First-principles data

r2SCAN with HSE06 band edges predicts that Cr on Al's site in ScAl7N8 (space group Cm) (an ordered alloy, on the 2a site with 4 N neighbours at a mean 1.91 Å) (remark: less sure for a partly filled d or f shell; an unsure finite-size correction; the carriers may be the host's own; a charge may not be stable; the host's gap may be too narrow; this method missed its lab check) has a (3+/2+) defect level above the top of the valence band of 0.30 eV and a (3+/2+) defect level below the bottom of the conduction band of 5.04 eV.

r2SCAN+rVV10 predicts that the reaction Al (adatom) + Si (top layer) → Al (top layer) + Si (adatom) (incorporation of an adatom) on clean strained Si(001)-(2×1), ε_∥ = +3.0% (2.51 nm² cell) (remark: not checked against measurements; a bare dimer is flat rather than buckled in some state; includes a rearrangement of the surface; on this stretched face a flat dimer may be lower) has an incorporation energy (negative if favorable) of -0.29 eV.

r2SCAN-D4//ωB97X-D3(BJ) predicts that the gas-phase dissociative ionization e⁻ + MoF5(NHtBu) → MoF4(NHtBu) + F⁺ + 2 e⁻ (remark: not checked against measurements) has a reaction threshold energy from thermochemistry at 0 K of 21.18 eV.

HSE06 gives the oxygen-fluorine pair (O_{N}–F_{i}) in GaN (charge +1, spin 1/2, about C1 symmetry, nucleus: Ga with 4 N at 1.89 to 1.95 Å, 1.89 Å from the atom with the most spin) (remark: this charge is never the stable one) a ⁶⁹Ga quadrupole coupling constant of 17.0 MHz, a quadrupole asymmetry parameter of 0.43, a net unpaired spin inside the atomic Voronoi polyhedron of -0.004 electrons, a s contribution to the site's PAW-sphere spin magnetisation of -0.006 electrons, a p-projected spin magnetization within the atom's PAW sphere of -0.010 electrons and a d-orbital spin population in the atom's PAW sphere of 0.011 electrons.

scalar-relativistic r2SCAN predicts that the cobalt–strontium neutral-atom pair in isolation (lowest electronic state found, relative to the separate atoms) (remark: not checked against measurements) has a pair interaction energy at an interatomic distance of 0.25 Å of 10458.2 eV, a pair interaction energy at an interatomic distance of 0.3 Å of 6891.7 eV, a pair interaction energy at an interatomic distance of 0.35 Å of 4564.5 eV, a pair interaction energy at an interatomic distance of 0.4 Å of 3158.1 eV, a pair interaction energy at an interatomic distance of 0.45 Å of 2269.0 eV and a pair interaction energy at an interatomic distance of 0.5 Å of 1657.8 eV.

r2SCAN with half a core hole predicts that an O atom (neighbours In at 2.05 Å (which has 4 O), Zn at 2.12 Å (4 O), Zn at 2.14 Å (5 O), Zn at 2.19 Å (5 O); 2.74 Å from the defect) at an O vacancy (charge 0; the missing O was bonded to 1 In and 3 Zn; nearest metals In at 1.7 Å, Zn at 1.8 Å, Zn at 1.9 Å, Zn at 2.3 Å and Zn at 3.4 Å) in amorphous InZnO_x (In/Zn = 1/3) (1 eV broadening, energy scale calibrated to ZnO's measured peak) (remark: not checked against measurements; a learned potential made the glass) has a σ_peak (O K-edge absorption, 1st of 2 peaks) of 0.99 Mb and a σ_peak (O K-edge, 2nd of 2 peaks) of 0.93 Mb.

ωB97M-V/SMD//B3LYP-D4 predicts that the aq. reaction yielding SiF3(NH2) + Si(NH2)3(OP(O)(OH)2) from Si(NH2)3(NHSiF3) + H3PO4 (undissociated molecules at 1 mol/L in pure water, no explicit solvent) (remark: checked against only a few measurements) has a ΔG at 25 °C of -73.4 kJ mol⁻¹ and an electronic energy change of the reaction of -79.3 kJ mol⁻¹.

CCSD(T)//ωB97X-D3(BJ) gives the reaction AlFI2(g) + e⁻ → AlI2⁺(g) + F⁻(g) + e⁻ (remark: not checked against measurements) a reaction threshold energy from thermochemistry at 0 K of 10.32 eV.

LDA on r2SCAN+rVV10 geometries predicts that a slab model of the orthorhombic Pbcn Hf0.5Zr0.5O2 (111) surface (free-standing, 5 cation layers) (indexed on a 4.9 × 5.7 × 5.2 Å cell, Hf and Zr in alternate planes, bare) (remark: not checked against measurements) has a bulk energy of the parent phase with respect to monoclinic P21/c bulk of 194.4 meV per cation.

harmonic transition-state theory on r2SCAN+rVV10//rev-vdW-DF2 predicts that the dissociation of adsorbed CH2NCH into adsorbed CH2NC and H on Mo/N-terminated β-Mo2N(001) (remark: the same calculation in rev-vdW-DF2 missed its lab check on barriers; the program warned about an electronic state) has a log10 of the rate constant of the forward reaction in s⁻¹ at 200 °C of 8.2, a log10 of the rate constant of the forward reaction in s⁻¹ at 300 °C of 9.1, a log10 of the rate constant of the forward reaction in s⁻¹ at 400 °C of 9.7 and a base-10 logarithm of the per-site reverse rate constant in s⁻¹ at 300 °C and unit coverages of 9.1.

r2SCAN-D4//ωB97X-D3(BJ) gives the gas-phase dissociative ionization e⁻ + HfMeF → HfF + CH3⁺ + 2 e⁻ (remark: not checked against measurements; the spin-orbit correction may lower a closed shell slightly too much) a reaction threshold energy from thermochemistry at 0 K of 13.09 eV.

r2SCAN+rVV10 predicts that the reaction O-Hf(C5H5)(NMe2)2* + OH → O-Hf(C5H5)(NMe2)(OH)* + NMe2 (ligand's substitution by a radical; following O-H* + HfCp(NMe2)3 → O-Hf(C5H5)(NMe2)2* + HNMe2; the grafted Hf is bonded to two O of the surface) on hydroxylated monoclinic HfO2(-111) surface with terminal and bridging OH densities of 2.3 and 2.3 nm⁻², respectively (1.31 nm² cell) has a ZPE correction to the reaction energy, separated reactants → separated products of -0.02 eV.

scalar-relativistic r2SCAN predicts that an isolated pair of neutral Ar and Zn atoms (lowest electronic state found, the interaction energy over the bare nuclei's repulsion) (remark: not checked against measurements) has a screening function φ(1.1 Å) of 0.00764, a screening function φ(1.2 Å) of 0.00559, a screening function φ(1.3 Å) of 0.00408, a screening function φ(1.4 Å) of 0.00298, a screening function φ(1.5 Å) of 0.00219 and a screening function φ(1.6 Å) of 0.00163.

r2SCAN gives an O atom (bonded to 2 In, 1 Ga and 1 Zn; 3.16 Å from the defect) at interstitial H (charge +1; as a hydroxyl; nearest metals Zn at 2.4 Å, In at 2.6 Å, Ga at 2.7 Å, In at 3.1 Å and In at 3.1 Å) in amorphous 3:1:1 indium-gallium-zinc oxide (remark: such values missed their lab check; a learned potential made the glass) a C_Q(¹⁷O) of -2.52 MHz and a η (EFG) of 0.52.

ωB97M-V/SMD//B3LYP-D4 with 12 explicit outer waters gives the reaction [Ag(H2O)4]⁺ + NH2OH ⇌ [Ag(NH2OH)(H2O)2]⁺ + 2 H2O in water (ligand, in any protonation state: hydroxylamine) (remark: this method missed its lab check; the method's mean absolute error on like measurements is 1.8 log units) a log10 of the stability constant at 25 °C of 0.8 and a standard Gibbs free energy change for the reaction at 25 °C of -4.5 kJ mol⁻¹.

ωB97M-V/C-PCM//B3LYP-D4 predicts that the aqueous cleavage of the Si-O bond of Si(CH2SiH3)(OH)2-OSiH3 (a cluster model of a low-k film or a silane's monolayer) by OH⁻ (3 further explicit waters, etchant at 1 mol/L, associative path) (remark: this method missed its lab check) has a reactant-complex free energy at 25 °C, referenced to the free reactants of -17.7 kJ mol⁻¹, a G_rel of the 1st TS (forming Si–O bond, 25 °C, zero at separated reactants) of 39.3 kJ mol⁻¹, a ΔG_IM relative to the sum of the isolated reactants (adduct intermediate, T = 25 °C) of 16.8 kJ mol⁻¹, a Gibbs free energy of TS2 (Si–O bond cleavage) relative to the separated reactants at 25 °C of 32.5 kJ mol⁻¹ and a ΔG_PC relative to isolated reactants (T = 25 °C) of -18.2 kJ mol⁻¹.